DFT results

Q: What does r2SCAN-D4//ωB97X-D3(BJ) give for the gas-phase dissociative electron attachment e⁻ + InMe2F → InMeF + CH3⁻ (remark: not checked against measurements)?
A: The thermochemical threshold energy at 0 K is 2.50 eV.